Computed values

Crystal, Space group, Method, Mean interatomic distance between titanium and its 14 nearest neighbouring atoms [Å]
HfRuTi, Cmcm, r2SCAN meta-GGA, 2.999